Calculated properties

compound, system, theory, remark, "energy of the transition state less that on the clean surface, both relative to the gas [eV]"
elementary step (CH3)2NNH2* ⟶ CH3N(CH2)NH2* + H* on a Ru(0001) surface precovered with hexafluoroacetylacetonate at 1.3 nm⁻², "1.59 nm² cell, hfac: hexafluoroacetylacetonate", r2SCAN+rVV10//rev-vdW-DF2, the same calculation in rev-vdW-DF2 missed its lab check on clean surfaces' barriers; the clean surface's cell may differ in width, -0.62
dissociation of adsorbed CH3CH2I into adsorbed CH3CHI and H on Mo(110) with 2.3 preadsorbed Cp ligands per nm², 1.75 nm² cell, optB88-vdW//rev-vdW-DF2, "the same calculation in rev-vdW-DF2 missed its lab check on clean surfaces' barriers; the clean surface's value is doubtful; only an estimate, as no saddle converged; a reactant or product has no intact minimum; the clean surface's cell may differ in width; further bonds break past the saddle", 0.02
step RhF6* + B* → RhF5* + BF* on Rh(111) with a preadsorbed B coverage of 23.8 nm⁻², 1.01 nm² cell, rev-vdW-DF2, "this method missed its lab check on clean surfaces' barriers; the layer has a lower arrangement that the search missed; the barrier may be too high, as the path starts above the reactants' lowest state; the surface itself rearranges; the layer rearranges into a lower form than its reference; only an estimate, as no saddle converged; further bonds break past the saddle", -2.45
reaction Ir(Me-amd)(CO)2* → Ir(CH3NC(CH3)NCH2)(CO)2* + H* on Ir(111) precovered with 23.6 B per nm², "1.61 nm² cell, Me-amd: N,N'-dimethylacetamidinate", optB88-vdW//rev-vdW-DF2, "the same calculation in rev-vdW-DF2 missed its lab check on clean surfaces' barriers; the surface itself rearranges; the layer rearranges into a higher form than its reference, and a lower one may exist; the search may have missed a lower arrangement of the layer; the barrier may be too low, as DFT didn't follow the whole path; the clean surface's cell may differ in width", 0.59
reaction Ni(acac)2* → Ni(acac)* + acac* on Al/Ni-terminated NiAl(110) precovered with 7.3 CH3 per nm², "1.64 nm² cell, acac: acetylacetonate", optB88-vdW//rev-vdW-DF2, "the same calculation in rev-vdW-DF2 missed its lab check on clean surfaces' barriers; the layer rearranges into a higher form than its reference, and a lower one may exist; getting through the layer probably has a higher barrier; DFT didn't follow the whole path; it binds differently on the clean surface; the clean surface's value is doubtful", 0.96
the reaction Si2H6* → SiH3SiH2* + H* on Co/Si-terminated CoSi(100) precovered with 1.9 (EtCp) per nm², 1.56 nm² cell, RPBE//rev-vdW-DF2, the clean surface's value is doubtful; the clean surface's cell may differ in width, 0.32